r2SCAN meta-GGA gives an O atom (neighbours Ga at 1.86 Å (which has 4 O), Ga at 1.92 Å (3 O), Ga at 1.92 Å (5 O); 3.08 Å from the defect) at an O vacancy holding one H (charge -1; as H on metal; the missing O was bonded to 3 Ga; nearest metals Ga at 1.5 Å, Ga at 1.8 Å, Ga at 2.2 Å, Ga at 3.3 Å and Ga at 3.4 Å) in amorphous Ga2O3 (a-Ga2O3) (remark: such values missed their lab check; a learned potential made the glass; metals trap two of the electrons) a quadrupole coupling C_Q of ¹⁷O of 5.08 MHz and a field-gradient asymmetry η of 0.48.

LAK on r²SCAN geometries gives an O atom (bonded to 1 In, 1 Ga and 1 Zn; 3.72 Å from the defect) at an O vacancy holding one H (charge -1; as H on metal; the missing O was bonded to 2 Ga and 1 Zn; nearest metals Ga at 1.5 Å, Ga at 1.5 Å, Zn at 2.1 Å, Zn at 3.5 Å and Zn at 3.6 Å) in amorphous In-Ga-Zn oxide (In:Ga:Zn = 1:4:1) (remark: such values missed their lab check; a learned potential made the glass; metals trap two of the electrons, and in HSE06 such forms are almost never as stable as charge +1) a quadrupole coupling C_Q of ¹⁷O of 5.41 MHz.

r²SCAN with semicore states gives an O atom (bonded to 3 In and 1 Ga at 2.07 to 2.19 Å) in a-InGaO (In:Ga = 1:1) (quenched sample no. 8, free of defects) (remark: such values missed their lab check; a learned potential made the glass) a quadrupole coupling C_Q of ¹⁷O of 1.78 MHz.

HSE06 on r²SCAN geometries predicts that an O atom (bonded to 1 In and 2 Ga; 3.87 Å from the defect) at an O vacancy holding one H (charge -1; as H on metal; the missing O was bonded to 3 In and 1 Zn; nearest metals Zn at 2.1 Å, In at 2.3 Å, In at 2.5 Å, In at 2.5 Å and In at 2.8 Å) in amorphous InGaZnO4 of low density (5.53 g/cm³) (remark: such values missed their lab check; a learned potential made the glass; it may ionize in a larger cell; metals trap two of the electrons, and in HSE06 such forms are almost never as stable as charge +1) has a quadrupole coupling C_Q of ¹⁷O of 5.79 MHz.